Relaxed structures from a DFT study of interstitial Be at the P core of the 90° Shockley partial in InP (F-43m)

They can include metastable forms and reference structures, such as a clean host or a free molecule. Learned potentials proposed many of the starting structures, and made any amorphous part.

The defect in the dipole's cell (BeIn288P288, charge -3, net moment 1 μB), relaxed in r2SCAN:
577
Lattice="20.4103 -20.5032 0.021 22.9027 20.5032 -0.0398 0 0 16.707" pbc="T T T"
P 21.125 -7.276 0.004
In 30.671 -6.465 -0.004
In 8.954 -6.378 0.011
In 23.536 -6.405 0.003
P 23.665 -3.852 0.007
P 8.858 -3.82 0.014
In 33.061 -3.085 0.001
In 3.974 -2.98 0.001
In 18.925 -2.999 0.001
In 26.076 -2.971 0.016
P 19.346 -0.464 -0.004
P 26.404 -0.429 0.04
P 39.739 -0.441 0.023
In 8.194 0.407 0.032
In 21.755 0.429 -0.007
P 22.059 2.979 -0.005
P 29.302 2.952 0.018
In 24.484 3.848 0.007
In 17.372 3.897 -0.006
P 31.853 6.341 0.015
P 17.438 6.438 -0.004
P 24.595 6.41 -0.008
In 34.288 7.195 -0.026
In 19.831 7.278 -0.012
In 27.018 7.259 -0.001
P 19.843 9.826 -0.013
P 27.05 9.824 -0.014
In 15.042 10.63 0.006
In 22.237 10.693 -0.021
In 29.472 10.675 -0.004
P 15.011 13.165 0.037
P 22.189 13.248 -0.03
P 29.443 13.241 -0.022
In 17.389 14.038 0.012
In 24.59 14.104 -0.031
In 19.642 17.515 -0.011
P 37.712 -3.929 0.075
P 3.558 -0.441 0.064
In 28.845 0.4 0.139
In 37.273 0.361 0.117
In 31.792 3.745 0.058
In 14.534 0.595 0.2
In 12.048 0.599 1.465
P 12.752 -3.732 1.928
In 12.671 -6.314 2.025
P 30.257 -0.475 2.032
P 11.415 3.043 2.014
In 6.754 3.904 2.031
In 13.778 3.947 2.044
In 9.066 7.299 2.027
P 17.616 -17.51 2.086
In 20.02 -16.651 2.093
P 19.909 -14.094 2.089
P 27.084 -14.053 2.065
In 15.033 -13.267 2.097
In 22.314 -13.24 2.089
P 15.038 -10.687 2.089
P 22.285 -10.683 2.087
P 29.451 -10.666 2.07
In 31.862 -9.864 2.077
In 10.215 -9.79 2.103
In 17.462 -9.829 2.094
In 24.685 -9.81 2.088
P 17.514 -7.263 2.1
P 24.726 -7.259 2.086
P 31.844 -7.334 2.077
P 10.233 -7.195 2.095
In 19.942 -6.41 2.096
In 27.131 -6.396 2.083
In 34.214 -6.44 2.123
P 20.086 -3.852 2.107
P 27.249 -3.85 2.081
P 5.234 -3.817 2.101
In 22.515 -2.976 2.102
In 36.476 -2.955 2.111
In 7.654 -2.916 2.138
In 15.277 -2.939 2.059
In 29.648 -2.944 2.082
P 15.893 -0.45 2.117
P 35.972 -0.456 2.132
P 22.857 -0.431 2.117
In 4.801 0.434 2.13
In 18.267 0.414 2.111
In 25.282 0.447 2.129
In 40.939 0.447 2.059
P 33.121 2.866 2.108
P 4.393 2.98 2.071
P 18.498 2.971 2.081
P 25.677 2.994 2.097
In 35.576 3.735 2.075
In 20.893 3.843 2.088
In 28.143 3.834 2.118
P 35.523 6.333 2.063
P 21.002 6.402 2.077
P 28.227 6.405 2.091
P 13.833 6.48 2.074
In 30.675 7.215 2.119
In 16.24 7.265 2.082
In 23.403 7.274 2.079
P 16.246 9.806 2.09
P 23.437 9.835 2.069
P 30.703 9.807 2.082
In 18.639 10.654 2.079
In 25.847 10.696 2.072
P 18.604 13.196 2.083
P 25.817 13.259 2.061
In 20.98 14.087 2.064
In 28.232 14.125 2.067
P 20.87 16.636 2.056
In 23.248 17.507 2.05
P 22.923 20.056 2.057
P 34.136 -3.904 2.168
In 33.145 0.259 2.244
P 7.254 -0.375 2.252
P 12.308 -0.425 3.851
In 37.355 0.426 4.028
P 37.718 -3.889 4.147
In 11.643 -2.892 4.086
P 39.785 -0.429 4.133
In 29.019 0.345 4.086
P 14.909 2.97 4.117
P 7.871 3.111 4.144
In 39.303 3.852 4.142
In 10.261 3.951 4.114
P 10.255 6.492 4.117
P 22.187 13.23 4.15
P 29.512 13.31 4.147
In 24.584 14.093 4.149
P 24.464 16.647 4.142
In 19.662 17.522 4.131
P 21.229 -17.514 4.183
In 23.626 -16.655 4.184
P 16.294 -14.088 4.181
P 23.51 -14.1 4.178
In 18.706 -13.239 4.181
In 25.903 -13.237 4.171
P 11.418 -10.695 4.188
P 18.685 -10.679 4.178
P 25.861 -10.687 4.172
In 13.829 -9.782 4.169
In 21.098 -9.823 4.177
In 28.258 -9.844 4.164
P 21.15 -7.266 4.177
P 28.259 -7.309 4.172
P 13.858 -7.194 4.15
In 30.665 -6.521 4.17
In 16.307 -6.375 4.185
In 23.559 -6.39 4.175
In 9.034 -6.249 4.185
P 30.661 -4.013 4.156
P 16.422 -3.811 4.195
P 23.708 -3.838 4.177
P 9.071 -3.64 4.195
In 3.957 -2.988 4.183
In 18.89 -2.976 4.19
In 26.125 -2.961 4.171
P 3.578 -0.443 4.181
P 26.532 -0.428 4.161
In 1.178 0.441 4.168
In 14.702 0.396 4.19
In 21.734 0.435 4.226
P 29.376 2.922 4.176
P 22.067 2.984 4.178
P 36.899 2.974 4.152
In 31.898 3.644 4.229
In 17.301 3.823 4.157
In 24.489 3.862 4.177
P 31.893 6.275 4.192
P 17.404 6.38 4.163
P 24.604 6.426 4.167
In 19.8 7.241 4.162
In 34.301 7.212 4.152
In 12.653 7.308 4.162
In 27.027 7.285 4.169
P 12.641 9.844 4.162
P 19.833 9.793 4.159
P 27.076 9.856 4.158
In 15.044 10.661 4.166
In 22.225 10.675 4.157
In 29.503 10.726 4.157
P 15.015 13.2 4.172
In 17.394 14.071 4.15
In 32.984 -3.059 4.295
P 19.312 -0.441 4.256
In 8.369 0.595 4.38
P 32.484 -0.582 4.711
In 10.848 0.594 5.654
P 30.317 -0.535 6.093
P 36.342 -0.476 6.139
In 29.648 -2.989 6.23
In 36.553 -3.027 6.233
In 40.934 0.446 6.218
P 11.426 3.045 6.177
In 28.155 3.826 6.233
In 13.816 3.867 6.221
P 13.829 6.423 6.233
P 28.231 6.402 6.247
P 35.558 6.389 6.245
In 30.674 7.229 6.242
In 9.067 7.297 6.219
In 16.226 7.252 6.245
In 23.393 7.271 6.247
P 16.24 9.798 6.244
P 23.432 9.83 6.244
P 30.701 9.817 6.241
In 18.636 10.649 6.239
In 25.842 10.688 6.241
P 18.603 13.195 6.222
P 25.81 13.246 6.235
In 20.982 14.089 6.234
In 28.223 14.106 6.229
P 20.868 16.643 6.218
In 23.249 17.519 6.23
P 22.946 20.075 6.232
P 17.624 -17.51 6.279
In 20.031 -16.653 6.279
P 19.915 -14.093 6.274
P 27.083 -14.054 6.275
In 15.066 -13.233 6.266
In 22.32 -13.239 6.27
P 15.054 -10.661 6.255
P 22.29 -10.68 6.268
P 29.455 -10.662 6.256
In 10.213 -9.782 6.27
In 17.479 -9.818 6.264
In 24.689 -9.806 6.258
In 31.859 -9.84 6.276
P 17.533 -7.258 6.258
P 24.73 -7.255 6.265
P 31.854 -7.306 6.277
P 10.229 -7.19 6.273
In 34.251 -6.487 6.295
In 19.96 -6.405 6.264
In 27.136 -6.397 6.262
In 12.668 -6.312 6.262
P 34.218 -3.954 6.329
P 20.113 -3.851 6.26
P 27.248 -3.852 6.269
P 5.218 -3.845 6.261
P 12.735 -3.726 6.269
In 22.544 -2.973 6.265
In 7.626 -2.924 6.264
In 15.238 -2.921 6.303
P 7.013 -0.434 6.316
P 22.961 -0.436 6.27
In 4.65 0.432 6.304
In 18.078 0.427 6.321
In 25.398 0.442 6.257
P 33.245 2.88 6.349
P 4.381 2.989 6.263
P 18.465 2.97 6.253
P 25.694 2.999 6.255
In 20.871 3.838 6.252
In 35.652 3.816 6.256
In 6.753 3.899 6.26
P 20.991 6.397 6.251
P 15.623 -0.382 6.422
In 33.965 0.367 6.537
P 10.579 -0.439 8.028
In 29.106 0.388 8.216
In 37.434 0.403 8.212
In 25.896 -13.186 8.348
In 13.838 -9.814 8.35
In 28.282 -9.792 8.341
P 13.892 -7.24 8.326
In 16.332 -6.404 8.35
P 37.74 -3.951 8.3
P 16.479 -3.85 8.345
In 18.926 -2.993 8.35
In 11.272 -2.909 8.262
P 19.342 -0.457 8.34
P 39.824 -0.455 8.316
P 26.584 -0.419 8.332
In 21.749 0.437 8.321
P 36.891 2.934 8.348
P 7.929 2.986 8.325
P 22.056 2.987 8.338
P 29.369 2.961 8.317
P 14.992 3.106 8.333
In 39.296 3.847 8.335
In 10.288 3.904 8.277
In 17.367 3.901 8.344
In 24.479 3.861 8.326
P 31.875 6.347 8.336
P 17.435 6.442 8.337
P 24.59 6.421 8.335
P 10.25 6.451 8.3
In 34.299 7.231 8.329
In 12.65 7.268 8.321
In 19.828 7.277 8.339
In 27.014 7.266 8.326
P 12.641 9.809 8.332
P 19.844 9.824 8.331
P 27.049 9.83 8.331
In 15.049 10.616 8.339
In 22.238 10.691 8.333
In 29.47 10.681 8.325
P 22.195 13.244 8.325
P 29.442 13.246 8.324
In 17.41 14.013 8.312
In 24.596 14.102 8.326
P 24.481 16.656 8.317
In 19.672 17.49 8.313
P 21.226 -17.517 8.375
In 23.617 -16.65 8.372
P 16.283 -14.092 8.362
P 23.515 -14.09 8.362
In 18.699 -13.24 8.363
P 11.414 -10.68 8.365
P 18.679 -10.677 8.358
P 25.878 -10.639 8.35
In 21.094 -9.82 8.357
P 21.145 -7.261 8.358
P 28.315 -7.243 8.351
In 8.954 -6.375 8.366
In 23.559 -6.39 8.355
In 30.718 -6.395 8.362
P 8.857 -3.818 8.37
P 23.708 -3.834 8.358
P 30.792 -3.841 8.354
In 3.984 -2.981 8.362
In 26.126 -2.947 8.35
P 3.586 -0.439 8.435
In 1.173 0.436 8.387
In 8.193 0.409 8.391
In 31.855 3.751 8.355
P 15.027 13.151 8.351
In 33.216 -3.097 8.502
In 14.529 0.595 8.556
P 34.012 -0.636 9.007
In 12.046 0.598 9.823
P 36.016 -0.683 10.031
P 12.752 -3.729 10.283
P 27.082 -14.051 10.421
In 15.017 -13.285 10.449
In 22.314 -13.237 10.449
P 15.032 -10.7 10.445
P 22.29 -10.679 10.444
P 29.444 -10.665 10.428
In 31.851 -9.867 10.438
In 17.456 -9.837 10.448
In 24.692 -9.803 10.443
P 31.837 -7.333 10.446
P 24.739 -7.249 10.442
In 19.94 -6.412 10.445
In 27.145 -6.382 10.439
In 12.672 -6.31 10.383
P 27.273 -3.829 10.439
In 36.54 -3.187 10.393
In 22.515 -2.973 10.434
In 15.277 -2.937 10.413
P 22.871 -0.429 10.425
P 30.101 -0.429 10.435
In 40.906 0.436 10.425
In 25.301 0.452 10.363
P 4.396 2.98 10.433
P 11.415 3.041 10.368
P 18.497 2.977 10.431
P 25.669 2.999 10.411
In 35.519 3.701 10.412
In 20.894 3.848 10.436
In 28.126 3.84 10.39
In 6.755 3.906 10.389
In 13.778 3.942 10.398
P 35.5 6.307 10.412
P 21 6.407 10.431
P 28.221 6.41 10.412
P 13.835 6.474 10.425
In 9.063 7.299 10.383
In 16.244 7.254 10.43
In 23.404 7.274 10.43
In 30.655 7.255 10.412
P 16.25 9.792 10.429
P 23.435 9.836 10.427
P 30.696 9.835 10.415
In 18.642 10.645 10.423
In 25.848 10.692 10.424
P 18.605 13.188 10.409
P 25.815 13.255 10.421
In 20.982 14.08 10.416
In 28.231 14.12 10.422
P 20.868 16.631 10.403
In 23.247 17.506 10.403
P 22.898 20.054 10.412
P 17.618 -17.52 10.46
In 20.023 -16.652 10.463
P 19.908 -14.096 10.453
In 10.215 -9.781 10.46
P 17.513 -7.268 10.453
P 10.233 -7.189 10.452
In 34.251 -6.596 10.489
P 20.087 -3.853 10.452
P 5.234 -3.821 10.464
In 29.687 -2.972 10.458
In 7.653 -2.918 10.497
P 15.895 -0.449 10.468
In 4.806 0.434 10.506
In 18.267 0.419 10.459
P 33.002 2.946 10.509
P 34.212 -4.088 10.582
P 7.257 -0.377 10.613
In 32.516 0.432 10.76
P 12.314 -0.425 12.208
In 37.037 0.322 12.326
In 11.644 -2.892 12.442
P 39.596 -0.449 12.396
In 28.781 0.473 12.415
P 21.231 -17.522 12.545
In 23.626 -16.655 12.543
P 16.243 -14.152 12.535
P 23.51 -14.099 12.535
In 18.662 -13.277 12.538
In 25.904 -13.229 12.526
P 11.415 -10.704 12.543
P 18.662 -10.711 12.531
P 25.869 -10.675 12.528
In 13.824 -9.793 12.527
In 21.076 -9.843 12.531
In 28.267 -9.819 12.521
P 21.133 -7.284 12.527
P 28.283 -7.274 12.531
P 13.856 -7.203 12.504
In 30.691 -6.458 12.541
In 16.304 -6.381 12.538
In 23.541 -6.401 12.524
In 9.033 -6.249 12.543
P 37.74 -3.956 12.497
P 16.421 -3.816 12.546
P 23.68 -3.848 12.519
In 3.945 -2.993 12.542
In 18.889 -2.978 12.535
In 26.091 -2.969 12.513
P 3.549 -0.449 12.541
P 26.384 -0.42 12.474
In 1.138 0.427 12.538
In 14.709 0.396 12.546
In 21.748 0.431 12.549
P 36.785 2.878 12.487
P 14.915 2.969 12.471
P 22.071 2.982 12.522
P 29.282 2.999 12.512
P 7.873 3.105 12.498
In 17.307 3.824 12.513
In 39.226 3.778 12.496
In 10.261 3.944 12.468
In 24.494 3.853 12.514
P 17.406 6.382 12.521
P 24.608 6.418 12.515
P 31.837 6.413 12.528
P 10.252 6.484 12.47
In 19.802 7.247 12.521
In 34.294 7.2 12.512
In 12.65 7.291 12.513
In 27.033 7.273 12.513
P 12.64 9.824 12.51
P 19.825 9.802 12.52
P 27.077 9.846 12.509
In 15.059 10.59 12.529
In 22.221 10.675 12.516
In 29.5 10.723 12.51
P 15.044 13.112 12.547
P 22.175 13.232 12.513
P 29.512 13.308 12.503
In 17.409 14.01 12.5
In 24.576 14.091 12.507
P 24.448 16.645 12.503
In 19.653 17.523 12.472
P 30.734 -3.919 12.554
P 9.072 -3.641 12.553
P 19.322 -0.443 12.597
In 31.754 3.852 12.566
In 33.114 -3.075 12.654
In 8.374 0.591 12.739
P 33.504 -0.582 12.858
In 10.853 0.592 14.01
In 40.755 0.394 14.548
P 11.43 3.042 14.531
P 17.583 -17.543 14.617
In 19.995 -16.681 14.623
P 19.89 -14.119 14.623
P 27.08 -14.061 14.626
In 14.991 -13.319 14.621
In 22.297 -13.257 14.621
P 15.021 -10.727 14.606
P 22.272 -10.697 14.619
P 29.447 -10.673 14.607
In 17.446 -9.857 14.616
In 31.852 -9.863 14.619
In 10.214 -9.787 14.628
In 24.672 -9.82 14.61
P 17.514 -7.289 14.609
P 24.704 -7.269 14.615
P 31.847 -7.333 14.624
P 10.231 -7.195 14.627
In 34.256 -6.561 14.648
In 19.939 -6.424 14.615
In 27.105 -6.408 14.614
In 12.669 -6.315 14.615
P 5.214 -3.852 14.615
P 20.092 -3.868 14.61
P 27.186 -3.862 14.618
P 12.739 -3.729 14.622
In 36.617 -3.163 14.633
In 22.52 -2.987 14.614
In 29.586 -3.017 14.621
In 7.622 -2.927 14.618
P 36.569 -0.633 14.607
P 29.634 -0.462 14.594
P 22.916 -0.448 14.622
In 25.332 0.45 14.621
P 32.905 2.861 14.631
P 4.383 2.983 14.615
P 18.473 2.969 14.609
P 25.665 2.998 14.616
In 35.457 3.604 14.605
In 20.883 3.832 14.607
In 28.113 3.836 14.633
In 6.753 3.894 14.612
In 13.82 3.863 14.575
P 35.478 6.242 14.593
P 13.832 6.417 14.586
P 20.996 6.393 14.606
P 28.218 6.408 14.613
In 16.231 7.242 14.612
In 9.063 7.288 14.569
In 23.403 7.26 14.604
In 30.65 7.258 14.638
P 16.244 9.785 14.628
P 23.433 9.821 14.6
P 30.693 9.837 14.608
In 18.631 10.658 14.609
In 25.845 10.678 14.597
P 18.585 13.207 14.615
P 25.807 13.238 14.589
In 20.963 14.102 14.595
In 28.221 14.097 14.586
P 20.83 16.658 14.586
In 23.217 17.524 14.585
P 22.829 20.07 14.568
P 34.257 -4.052 14.687
In 15.243 -2.922 14.657
P 7.007 -0.438 14.668
In 4.643 0.425 14.652
In 18.098 0.424 14.673
In 31.966 0.394 14.659
Be 34.554 -0.516 14.771
P 15.638 -0.383 14.775
P 10.581 -0.441 16.38
P 33.346 -0.589 16.514
In 11.273 -2.911 16.613
In 10.289 3.903 16.629
P 21.214 -17.527 16.712
In 23.606 -16.661 16.716
P 16.259 -14.119 16.71
P 23.503 -14.103 16.709
In 18.675 -13.259 16.71
In 25.885 -13.203 16.699
P 11.409 -10.707 16.715
P 18.663 -10.694 16.709
P 25.858 -10.66 16.7
In 13.83 -9.83 16.697
In 21.078 -9.835 16.708
In 28.261 -9.824 16.693
P 13.889 -7.253 16.677
P 28.269 -7.285 16.697
In 16.328 -6.413 16.701
P 16.478 -3.857 16.699
P 30.691 -3.939 16.696
In 1.131 0.422 16.702
P 36.834 2.909 16.683
P 7.932 2.984 16.676
P 14.995 3.106 16.688
In 39.247 3.816 16.665
P 10.25 6.449 16.651
In 12.651 7.265 16.671
P 12.642 9.803 16.678
P 24.47 16.659 16.662
